Mg3Be2CdTe6 in Cm by LDA (remark: doubtful: it includes the strain energy of another functional's geometry) → energy of mixing from Be5CdTe6 and Mg5CdTe6 in the P31m structure 37.73 meV/atom